[GGA-PBEsol] Sc2InGaAl2N6 (C2), C2 order with 57% unlike pairs: ΔE relative to the C2 ordered structure (71% unlike pairs) = -8.632 meV/atom